Simulation summary

At the r2SCAN-D4//ωB97X-D3(BJ) level, gaseous Cr(acac)⁻ (septet, anion of: (acetylacetonato)chromium) (remark: the triplet is spin-contaminated, so the true gap may differ much) shows an electronic energy of the triplet relative to the septet of 0.31 eV.